[r²SCAN] GaIn5Sr [P4/mmm]: reflectivity (450 nm) = 73 %, reflectivity (550 nm) = 74 %, reflectivity (633 nm) = 74 %, reflectivity (650 nm) = 74 %
[r²SCAN] CaPd4Sb3Sr2 [P-4m2]: reflectivity (450 nm) = 34 %, reflectivity (550 nm) = 43 %, reflectivity (633 nm) = 49 %, reflectivity (650 nm) = 49 %
[r²SCAN] Al2CaZn2 [P4/nmm]: reflectivity (450 nm) = 54 %, reflectivity (550 nm) = 58 %, reflectivity (633 nm) = 52 %, reflectivity (650 nm) = 50 %
[r²SCAN] Ca3Ge3Zn [C2/m]: reflectivity (450 nm) = 50 %, reflectivity (550 nm) = 49 %, reflectivity (633 nm) = 46 %, reflectivity (650 nm) = 45 %
[r²SCAN] Ag4AuZn [Amm2]: reflectivity (450 nm) = 76 %, reflectivity (550 nm) = 89 %, reflectivity (633 nm) = 90 %, reflectivity (650 nm) = 90 %
[r²SCAN] Cu4MgZr3 [I4/mmm]: reflectivity (450 nm) = 44 %, reflectivity (550 nm) = 46 %, reflectivity (633 nm) = 45 %, reflectivity (650 nm) = 47 %
[r²SCAN] Au3InSr2 [Fmmm]: reflectivity (450 nm) = 55 %, reflectivity (550 nm) = 55 %, reflectivity (633 nm) = 55 %, reflectivity (650 nm) = 56 %
[r²SCAN] BaPt2SbSn [P21/m]: reflectivity (450 nm) = 33 %, reflectivity (550 nm) = 51 %, reflectivity (633 nm) = 60 %, reflectivity (650 nm) = 61 %